Formula; System; Method; Remark; Energy of the final state relative to the neutral passivated site alone and HF in the gas [eV]
SiO2 on Si0.75Ge0.25(110) strained to the silicon lattice; Si dangling bond (backed by three Si, a centre of the Pb family) near the interface, 0.7 Å into the Si0.75Ge0.25 from interface 2, total charge 0, reaction: Si-H + HF → Si-F + H2; HISS; "one path at one site in one model; an end point may not be fully relaxed; the products have a lower arrangement; not checked against measurements"; 0.77
As dangling bond on an As–As pair whose other back-bonds go to two Ga, near the Al2O3/As-terminated GaAs(001) interface; 1.6 Å into the GaAs from interface 2, the lower As-terminated (001) face of GaAs against Al2O3, total charge 0, reaction: among the atoms of As-H + HF, a step that breaks As-H, As-H, Ga-As and Al-F and forms As-As, As-H, Ga-H, Al-F, O-Al and Al-F; r2SCAN+rVV10; "one path at one site in one model; an end point may not be fully relaxed; not checked against measurements"; -1.44